DFT results

RPBE ΔSCF on r2SCAN+rVV10 geometries predicts that a surface Mo atom (bonded to 10 Mo, and to 3 C of the adsorbate; level with the adsorbate-free surface's top heavy atom) beside the adsorbed product of the step aniline → NHPh* + H* (aniline dissociates at a bond to H) on pristine molybdenum (110) substrate (coverage 0.89 × 10¹⁴ cm⁻²) (remark: its lab check passed, but had no case like this; the product may have lower forms) has a Mo 3d5/2 binding energy (referenced to the Fermi level, calibrated to one measured line) of 227.68 eV and a ΔEB(Mo 3d5/2) relative to the substrate line of -0.21 eV.